Task: estimate the LAK ΔSCF on r2SCAN geometries result for an O atom (neighbours Ga at 1.87 Å (which has 4 O), In at 2.17 Å (5 O), In at 2.20 Å (5 O), Zn at 2.36 Å (4 O)) in amorphous InGaZnO4 (cooled at 3 K/ps) (defect-free, quenched sample 3) (remark: not checked against measurements; a learned potential made the glass).
Answer: core-level O 1s binding-energy shift (relative to its element's mean in the defect-free film) -0.15 eV

Q: What does PBEsol ΔSCF on HSE06 geometries give for an O atom (bonded to 2 Si at 1.62 to 1.64 Å with an angle of 132°; 5.3 Å from the defect's centre; 1.6 Å into the amorphous SiO2 from the interface) at a regular Si-Si bond with added F (charge 0; spin moment 1 μB; 0.5 Å into the Si from the interface) in a stack of (001)Si/SiO2 structure (model no. 3) (remark: atoms' shifts narrowly missed their lab check; one small model of the interface; the mean of any spin-split line; the passivant doesn't stay bonded at the defect; the named bond stays whole, and another breaks)?
A: The core-level O 1s binding-energy shift (relative to the same atom without the defect) is -0.08 eV.

Q: What does PBEsol ΔSCF on r2SCAN+rVV10 geometries give for an O atom (in C2HF3O2; bonded to C, and to Si of the surface) of reacted CF3COOH (inserted into a surface Si-Si bond) on Si(100)-(2×1):H,OH with one of each on every dimer and all OH along the same edge of the row (coverage = 0.85/nm2) (remark: not checked against measurements; other products may be lower)?
A: The core-level O 1s binding-energy shift (relative to O bonded to C in gaseous CF3COOH) is -2.89 eV.

Task: estimate the LAK ΔSCF on r2SCAN geometries result for an O atom (of a hydroxyl; neighbours Zn at 1.97 Å (which has 4 O), Zn at 2.17 Å (5 O), Zn at 2.37 Å (5 O); H at 0.985 Å; 0.98 Å from the defect) at interstitial H (charge -1; as a hydroxyl; nearest metals Zn at 2.3 Å, Zn at 2.4 Å, Zn at 2.5 Å, Zn at 2.7 Å and Zn at 2.9 Å) in amorphous indium zinc oxide with an atomic In:Zn ratio of 1:3 (remark: a learned potential made the glass; it may ionize in a larger cell; metals trap two of the electrons, and in HSE06 such forms are almost never as stable as charge +1; includes a lasting rearrangement of the glass; without the cell's charged background, about 0.2 eV higher per unit of positive charge).
Answer: core-level O 1s binding-energy shift (relative to its element's mean in the defect-free film) 0.25 eV

Q: What does PBEsol ΔSCF on HSE06 geometries give for an O atom (bonded to 1 W at 1.88 Å, 1 Ga at 1.94 Å and 1 Zn at 1.96 Å; bonded to the added W; 1.8 Å into the amorphous InGa3Zn2O8 from the interface) at W on Ga's site with added H (charge +4; 2.8 Å into the amorphous InGa3Zn2O8 from the interface) in a stack of amorphous Al2O3/amorphous InGa3Zn2O8 heterostructure (remark: atoms' shifts narrowly missed their lab check; one small model of the interface; includes a wider rearrangement of the stack; a lower structure may be missing)?
A: The core-level O 1s binding-energy shift (relative to the mean line inside the amorphous InGa3Zn2O8 without the defect) is 2.00 eV, the initial-state part of the O 1s shift (relative to the mean line inside the amorphous InGa3Zn2O8 without the defect) is 2.00 eV and the final-state (screening) part of the O 1s shift (relative to the mean line inside the amorphous InGa3Zn2O8 without the defect) is 0.00 eV.

Task: estimate the PBEsol ΔSCF on HSE06 geometries result for an O atom (bonded to 1 H at 0.98 Å, 1 Al at 1.97 Å and 1 In at 2.06 Å; bonded to the added H; 2.0 Å into the amorphous In3GaZn2O8 from the interface) at an O vacancy with added H (charge +3; 2.2 Å into the amorphous In3GaZn2O8 from the interface) in a stack of amorphous Al2O3 on amorphous In3GaZn2O8 (remark: atoms' shifts narrowly missed their lab check; one small model of the interface; includes a wider rearrangement of the stack; atoms move off their sites; the passivant doesn't stay bonded at the defect).
Answer: core-level O 1s binding-energy shift (relative to the mean line inside the amorphous In3GaZn2O8 without the defect) 2.17 eV, initial-state part of the O 1s shift (relative to the mean line inside the amorphous In3GaZn2O8 without the defect) 1.29 eV and final-state (screening) part of the O 1s shift (relative to the mean line inside the amorphous In3GaZn2O8 without the defect) 0.88 eV

Q: What does HSE06 ΔSCF on r2SCAN+rVV10 geometries give for an O atom (in C5H10O2; bonded to C, and to Si of the surface) of reacted tBuCOOH (turned into C6H13O2 (with CH3 from the slab, on Si)) on amorphous SiO2 with 4.1 Si-CH3 groups/nm² (coverage = 0.69/nm2) (remark: not checked against measurements; one small patch, and a learned potential made the glass; other products may be lower)?
A: The core-level O 1s binding-energy shift (relative to O bonded to C in gaseous tBuCOOH) is -1.08 eV.

Task: estimate the PBEsol ΔSCF on r2SCAN+rVV10 geometries result for an O atom (bonded to C, and to Al of the surface) of intact adsorbed acetic acid on clean (0001)-oriented α-Al2O3 surface (coverage = 0.73/nm2) (remark: not checked against measurements; at best metastable, as a reacted form is lower; less sure, as electrons probably drifted into a level that the hole pulls down).
Answer: core-level O 1s binding-energy shift (relative to O bonded to C in gaseous AcOH) 0.98 eV